DFT-r2SCAN gives PdLi3(311) surface (space group Fm-3m, no. 225) a work function Φ of 2.77 eV.
DFT-r2SCAN predicts that SiC: 4H-SiC with 1 N and 1 H added, structure fb60a1 has an energy relative to the initial configuration of -1.11 eV.
DFT-r2SCAN gives Al3Ir3La2(001) surface (space group P4/nmm, no. 129) an E_surf of 0.66 J/m^2.
VASP (LAK) gives GaInP2 grown cation-first on Ga4PAs3 that is strained by +0.9% (remark: positive if it keeps its carrier in the second material) a valence-band lineup of 0.317 eV and a conduction band offset (CBO) of 0.0103 eV.
golden rule with model ε(q) on k·p from HSE with spin-orbit coupling, exact exchange interpolated by composition predicts that AlIn3Sb4 (ε = −2%) has a log10 of the direct Auger recombination coefficient for holes of -28.54 cm⁶/s.
VASP (PBE, initial state) gives the Si dimer terminated by H on the left atom and Br on the right at a strain of +0.5% a Si 2p CLS (left atom) of -0.09 eV and a Si 2p XPS shift of the right-hand atom of 0.59 eV.
DFT-r2SCAN gives Pd2KCs2 (space group R-3, no. 148) a magnetic moment of 0.00 μB per atom.
DFT-PBE predicts that NaTa3N4 (space group P-3m1) has a magnetic moment of 0.00 μB per atom.
the study of doping limits (r2SCAN, against HSE06's band edges) gives ZnNa2GeO4 (space group Pc, no. 7) an n-type dopability limit below the conduction-band minimum (CBM) of -0.27 eV and a p-type doping limit above the VBM of 1.50 eV.
VASP (PBEsol) gives SiGe:B (5% Ge, N_B = 10^19.23 cm⁻³, T_growth = 700 °C) a log10 of the hole concentration in cm⁻³ of 19.23 and a supersaturation expressed as a chemical potential difference of 0.0232 eV.
DFT-r2SCAN gives Rh2Ge3O10 (space group C2/m, no. 12) a ρ of 6.42 g/cc, an energy relative to competing phases of 82 meV per atom and a cohesive energy of 4.79 eV/atom.
Our DFT code (PBEsol) gives Si: the Si(001) surface with 1 Sb, 1 Si and 3 H added, structure 96fa54 an energy relative to the initial configuration of -0.03 eV.
r2SCAN+rVV10 predicts that CaCsAs (space group Pnma, no. 62) has a mean atomic volume of 33.2 Å^3/atom.
HSE06+D3 gives AlTl2Se2Br (space group I-4m2, no. 119) a theoretical Eg^dir of 2.25 eV, a ρ of 7.03 g/cc and an energy relative to competing phases of 45 meV per atom.
DFT-r2SCAN predicts that WYO4Br (space group C2/m, no. 12) has a formation energy of -2.74 eV/atom.
r2SCAN+rVV10 predicts that LuPS4 (space group P-1) has a magnetic moment of 0.00 μB per atom.